Simulation summary

FeB-type YCu [Pnma, No. 62]; DFT-r2SCAN; resistivity at 300 K of a square wire 8 nm wide in r2SCAN: 58.2 μΩ cm